When the initial uptake of tetrakis(dimethylamido)hafnium after the inhibitor (dimethylamino)trimethylsilane (100 Pa; a full layer wherever it stays) on disordered RuO2 layer on Ru(0001), with 3.8 OH per nm² (a model of ruthenium's native oxide) versus amorphous HfO2 with 6.7 OH per nm² (precursor partial pressure 10 Pa) is calculated with transition-state theory on r2SCAN+rVV10 (no better than guessing on published processes) (remark: this method missed its lab check on sticking probabilities; first steps on ideal surfaces, not a film's selectivity; one patch of a glass that a learned potential made; the limits are for a further step that takes 1 s or no time; this approach missed its lab check on selectivity; uptake on HfO2 is rough; uptake on oxidised Ru is rough), the lower limit of log10 of the uptake rate on oxidised Ru over that on HfO$_{2}$ at 150 °C is -12.2, the lower limit of log10 of the uptake rate on oxidised Ru over that on HfO$_{2}$ at 250 °C is -9.5, the upper bound of the log10 uptake-rate ratio of oxidised Ru to HfO$_{2}$ at 150 °C is 2.1 and the upper bound of the log10 uptake-rate ratio of oxidised Ru to HfO$_{2}$ at 250 °C is 2.3.